{"formula": "α-cristobalite SiO2(101) slab terminated by single silanols at a coverage of 4.9 nm⁻²", "case": "reaction C3H9OSi* + H* → C3H10OSi at a full inhibitor layer of (dimethylamino)trimethylsilane (bound by SiMe3(NMe2) + H* → SiC3H9* + C2H7N; 2.5 per nm²), A = 1.63 nm² per cell", "xc": "transition-state theory on optB88-vdW//r2SCAN+rVV10", "remark": "r2SCAN+rVV10 missed its lab check on layers' densities and losses; no saddle was found", "log₁₀ of the net reaction rate per surface site (s⁻¹) at 150 °C, side reactions ignored": -42.1, "log₁₀ of the net reaction rate per surface site (s⁻¹) at 250 °C, side reactions ignored": -30.5, "log₁₀ of the net reaction rate per surface site (s⁻¹) at 350 °C, side reactions ignored": -22.7, "log₁₀ of the net reaction rate per surface site (s⁻¹) at 450 °C, side reactions ignored": -17.1}